DFT results

Rh2Ga9 (space group #14), at the r2SCAN equilibrium geometry, lattice constants ordered b < a < c; GGA-PBEsol; average carrier speed at the Fermi level 5.63 ×10⁵ m/s
bare, unpassivated (-111) surface of the monoclinic polymorph of HfO2, surface Hf atom (bonded to 6 O and H, and to C of the adsorbate; 0.8 Å below the adsorbate-free surface's top heavy atom) beside intact adsorbed GaEt3, adsorbed at an areal density of 0.76/nm²; r2SCAN ΔSCF on r2SCAN+rVV10 geometries (remark: its lab check passed, but had no case like this; less sure for a transition metal in a compound); Hf 4f7/2 chemical shift referenced to the substrate's own Hf 4f7/2 line 0.05 eV; initial-state contribution to the substrate-referenced hafnium 4f7/2 binding-energy shift 0.07 eV; core-hole screening contribution to the Hf 4f7/2 BE shift relative to the substrate signal -0.02 eV
sandwich of non-crystalline SiO2 between TiN(001) slabs (oxygen content raised by 1.7 atoms per nm²), O atom (bonded to 2 Si at 1.71 Å and 1 Ti at 2.19 Å; 2.1 Å into the amorphous SiO2 from the electrode's outer plane) in a stack; r2SCAN ΔSCF (remark: atoms' shifts narrowly missed their lab check; one small model of the interface; the shift's zero is unsure by a few tenths of an eV); O 1s binding energy shift relative to the average in amorphous SiO2 at 3 to 5.5 Å from the metal -0.01 eV
trisilicon tetranitride (space group #176), structure type: β-Si3N4, biaxial loading, εxx = εyy > 0, σzz = 0, z ⊥ (10-10); RPBE (remark: not checked against measurements; the crystal gives way abruptly); biaxial σ_ideal (true stress, first peak) 38.1 GPa; engineering strain at the ideal biaxial strength 13 %
amorphous InGaZnO4, reaction Zn-O + H2O → Zn-OH + H-O of one molecule with one Zn-O bond, at one 1.97 Å bond picked for a low transition state, with the attacked Zn bonded to 4 O, and the leaving O to 2 Zn and 2 In at angles of 84°, 113° and 166° to the bond; r2SCAN+rVV10 (remark: a learned potential made the glass; other bonds change too); zero-point shift in the energy of the molecular precursor state at the bond (free gas and empty glass as reference) 0.12 eV
metallic silver (space group #225), interstitial O (O_i) diffusion; RPBE + harmonic transition-state theory on rescaled r2SCAN geometries and vibrations (remark: the same calculation in r2SCAN missed its lab check on diffusivities); log10 of the diffusion coefficient in m²/s at 100 °C -11.9; log10 of the diffusion coefficient in m²/s at 400 °C -9.4; log10 of the diffusion coefficient in m²/s at 800 °C -8.2; effective activation energy of diffusivity, −kB d(ln D)/d(1/T), at 400 °C 0.41 eV; log10 of the diffusion pre-exponential factor D0 (m²/s) at 400 °C -6.3
clean AlN(10-10), surface Al atom (bonded to H and 3 N; 0.1 Å above the adsorbate-free surface's top heavy atom) beside reacted SiH4 (split into SiH3 (on N) and H (on Al)), adsorbed at an areal density of 1.08/nm²; HSE06 ΔSCF on r2SCAN+rVV10 geometries (remark: its lab check passed, but had no case like this; its calibration, in a metal, may not carry over; other products may be lower); Al 2p3/2 XPS peak position on a binding-energy scale zeroed at the adsorbate-free surface's vacuum level and calibrated with one measured line 77.92 eV
the aqueous equilibrium [Al(H2O)6]³⁺ + C6H6NO6³⁻ ⇌ [Al(C6H6NO6)(H2O)2] + 4 H2O, ligand, in any protonation state: nitrilotriacetate; PBE0-D3(BJ)/SMD//B3LYP-D4 with no outer waters (remark: the same calculation in ωB97M-V/SMD missed its lab check; the method's mean absolute error on like measurements is 8.8 log units); log K for binding at 25 °C 47.4
(001)-(2×1) surface of Si, clean away from the reaction site, reaction SiH3* → SiH2* + H* (decomposition of an adsorbed fragment; the group's H moves to a surface Si atom that is bonded to its site, and its Si atom bonds to a surface Si atom that is bonded to its site) at neighbouring atoms of two dimers in one row (Si-SiH3 and Si-H), 2.36 nm² slab cell; r2SCAN+rVV10 (remark: not checked against measurements; a state with two lone dangling bonds may have a lower, spin-polarized form); energy change of the reaction -0.19 eV
free-standing α-Ga2O3 in the corundum structure (R-3c, (0001) slab, thickness = 4 cation layers), indexed with a = 5.0 Å, b = 5.0 Å, c = 13.4 Å, no adsorbates; HSE06 on r2SCAN+rVV10 geometries (remark: not checked against measurements; the k-mesh can miss a band edge); two-surface average ionization energy (IE) 7.86 eV; depth of the conduction band minimum below the vacuum level, averaged over both faces 3.16 eV; calculated band gap (counting any surface states) 4.70 eV
porous carbon-doped oxide (SiCOH) with a methyl-to-silicon ratio of 2:3 (Si27C18O45H54 supercell), reaction Si-O + HBr → Si-Br + H-O of one molecule with one Si-O bond, representative scissile bond of 1.61 Å, attacked Si center 4-fold coordinated by O, departing O 2-fold by Si with a bond angle of 143°; transition-state theory on r2SCAN+rVV10 (remark: not checked against measurements; the glass is a bond-switching model; may be several orders of magnitude too high; the highest of 2 saddles; no tunnelling or back reaction); log10(k/s⁻¹) at 25 °C, with the molecule already next to the bond -17.0; log10 of the rate in s⁻¹, normalized per bond, at the equilibrium gas loading for 1 bar and 25 °C -18.0
Ru(0001) with 4.0 Cl per nm² on its terrace, etch step *RuO3 + *Cl → RuO3Cl(g) (the Ru is an adatom, and takes Cl from the terrace), 1.01 nm² cell; r2SCAN+rVV10 (remark: not checked against measurements; a higher saddle may lie on the way; a lower path may exist; a structure isn't fully relaxed; the product is barely a minimum); barrier for the reverse step, starting from the adsorbed products 0.01 eV
tetragonal ZrO2 in P42/nmc with Al at 12.5% and Ge at 6.25% of the cation sites and O vacancies at 3.12% of the O sites for charge neutrality, stress-free, Zr26Al4Ge2O62 SQS supercell, one configuration; r2SCAN+rVV10 (remark: the tetragonal cell is distorted, and is tetragonal only on average); CN_eff(Al) 4.4; d_mean(Al), bond length 1.828 Å; CN_eff(Zr) 6.5; d_mean(Zr), bond length 2.139 Å; CN_eff(Ge) 4.5; d_mean(Ge), bond length 1.818 Å
α-aluminum(III) oxide (space group #167), N replacing O, charge +2, spin 1/2, about C1 symmetry, nucleus: Al with 5 O at 1.85 to 1.99 Å and 1 N at 1.96 Å, 1.96 Å from the atom with the most spin; DD-PBE0 on HSE06 geometries; e²qQ/h of ²⁷Al 4.34 MHz; atomic spin population (Voronoi partitioning) -0.004 electrons
clean TiN(100), full inhibitor layer of trimethylamine (bound by NMe3 → C3H8N* + ½ H2), supercell area 1.78 nm², surface density 2.8 molecules per nm²; r2SCAN+rVV10 (remark: this method missed its lab check on layers' densities and losses; its electronic state is in doubt; this layer may not form); average ΔE of reaction per molecule -0.46 eV; ΔEr of re-attaching the weakest-held molecule -0.36 eV
In-Ga-Zn oxide (amorphous, 2:1:1 metal atomic ratio), O atom (bonded to 2 In and 1 Zn; 3.14 Å from the defect) at an O vacancy (charge 0; the missing O was bonded to 2 Ga and 1 Zn; nearest metals Ga at 1.4 Å, Ga at 1.5 Å, Zn at 2.1 Å, Ga at 2.8 Å and Ga at 3.7 Å); r²SCAN (remark: not checked against measurements; a learned potential made the glass; with the core hole its sign may differ); initial-state O 1s binding energy relative to the average for oxygen in the defect-free film -0.45 eV; initial-state oxygen 1s core-electron binding energy minus that of the same atom without the defect -0.02 eV